Simulation summary

Compound	Space group	Functional	Fermi-level DOS projected onto Sn 5p orbitals (per eV per Sn atom)
La2Ir4GaSn3	P-4m2, No. 115	r2SCAN	0.42